trigonal Al₂In₆P₇As (P3m1) by GGA-PBEsol -> formation energy per atom -0.27 eV/atom